First-principles data

SiO2(101) (α-cristobalite, 4.9 single silanols/nm²), band of the O-H stretch of OH bonded to Si (one mode per cell) at the reacting site before the step Si-O-H* + HfCl4 → Si-O-HfCl3* + HCl (earlier: SiCl4 binds at O-H and loses Cl as HCl, then H2O replaces the grafted group's Cl with OH, releasing HCl (three times)), 1.6 nm² per periodic cell; r2SCAN+rVV10 (remark: not checked against measurements); infrared intensity (per cell, field normal to the surface) 76 km/mol